DFT results

Within r2SCAN, GaSc3C in Pm-3m is found to have a rigidity modulus of 94 GPa and an elastic modulus of 218 GPa. LiVO2F2 in P21/m was studied in r2SCAN, where its formation energy from the elements equals -2.83 eV per atom. Within PBEsol+DMFT at 600 K with U = 9 eV and J = 0.96 eV, VCaO3 in Imma (u: 9.0, j: 0.96, double counting: following, kelvin: 600) is found to have a magnetic-ion contribution to the states at the poorer edge of the DMFT gap (0 if there is no gap or a wide band sets it) of 0.0 %. Within r2SCAN, MnLaGeO in P4/nmm is found to have a calculated bandgap of 0.00 eV. TiBa3S5 in P63/mcm was studied in HSE06, where its calculated bandgap equals 0.00 eV. Within PBEsol+DMFT at 600 K with a fixed double counting, Ti2BaAs2O in P4/mmm is found to have a magnetic-ion contribution to the states at the poorer edge of the DMFT gap (0 if there is no gap or a wide band sets it) of 0.0 %. Within r2SCAN, Ta2ScLi2N5 in C2/m is found to have a volume of 10.3 Å3/atom. Within r2SCAN+rVV10, EuLi5Ge2 in R-3m is found to have a formation energy from the elements of -0.40 eV per atom. Within HSE06, InAgRb2Br6 in I4/m is found to have a calculated smallest direct band-gap energy Eg,dir of 1.81 eV. Within r2SCAN, RbCaH3 (rubidium calcium hydride) in Pm-3m is found to have a calculated bandgap of 3.77 eV. Within r2SCAN, GaLaOS2 in Pbcm is found to have a formation energy from the elements of -2.15 eV per atom. SnAu5K4 in C2/m was studied in r2SCAN, where its magnetic moment equals 0.00 μB per atom.